Simulation summary

Compound  System  Functional  Remark  Surface energy (mean of both faces, relative to the crystal and free HCl at 0 K) [J/m²]  Energy relative to the bulk monoclinic (P21/c) phase and free HCl at 0 K [meV per cation]  Energy of the crystal that it was cut from relative to the bulk monoclinic (P21/c) phase [meV per cation]
unsupported 8-cation-layer HfO<sub>2</sub> (100) slab cleaved from the tetragonal P42/nmc phase  HCl adsorbed on both surfaces at 1 per 37 Å² each, indexed to lattice parameters 3.6, 3.6 and 5.2 Å  LDA on r²SCAN+rVV10 geometries  not checked against measurements  0.61  289.3  114.6